Calculations on methanethiol adsorbed on methylated a-SiO2 slab modeling SiOCH, bearing 2.8 Si-CH3 groups and 1.4 OH groups per nm² (in-plane cell area 1.45 nm²) with transition-state theory on r2SCAN+rVV10 (remark: not checked against measurements; one patch of a glass that a learned potential made; the slab may have a lower form) yield a Arrhenius activation energy of molecular desorption (250 °C) of 0.43 eV, a log10 of the prefactor of molecular desorption in s⁻¹ (250 °C) of 15.5, a log10 of the rate constant of molecular desorption in s⁻¹ (150 °C) of 10.3, a log10 of the rate constant of molecular desorption in s⁻¹ (250 °C) of 11.4, a log10 of the rate constant of molecular desorption in s⁻¹ (350 °C) of 12.0 and a log10 of the rate constant of molecular desorption in s⁻¹ (450 °C) of 12.5.